DFT results

Sn4S7O (P1) by GGA-PBE -> cell volume per atom 21.7 Å^3/atom
half-Heusler LiCdAs (F-43m), (110) slab, thickness t = 8.9 Å by GGA-PBEsol -> ionization potential 4.26 eV
orthorhombic Ga2AlP3 (Imm2), (100) slab, thickness t = 5.8 Å by SCAN -> electron affinity χ 5.11 eV
rhombohedral AlBN2 (R3m), (11-20) slab, thickness t = 5.7 Å by HSE06@PBE -> electron affinity χ 2.34 eV